Computed values

| crystal | theory | W_sep [J m-2] | shortest interatomic distance across the interface [angstrom] | interface dipole potential [eV] |
|---|---|---|---|---|
| cubic NaCl(100)/orthorhombic SrZrO3(010) | r2SCAN+rVV10 | 1.10 | 2.43 | 0.387 |